According to HSE06, a regular Si-O bond near the interface of nitrided SiO2 on Si(001) (0.9 Å into the amorphous SiO2 from interface 1, total charge 0, reaction: among the atoms of Si-O + HF, a step that breaks F-H and forms Si-F and O-H) (remark: one path at one site in one model; a more direct path may be much lower; not checked against measurements) has an energy of the transition state relative to the neutral site alone and HF in the gas of 1.55 eV.